{"compound": "cubic ClCu6O8Sc", "space_group": "Fm-3m, no. 225", "method": "r²SCAN", "nearest neighbours (Cu–O) [Å]": 1.89, "nearest neighbours (Sc–O) [Å]": 2.21, "nearest neighbours (Cu–Cl) [Å]": 3.20}
{"compound": "tetragonal AgFe2Y5", "space_group": "I4/mcm, no. 140", "method": "r²SCAN", "largest spin moment within a sphere [μB]": 2.55, "best other order less best altermagnet [meV per magnetic atom]": -109}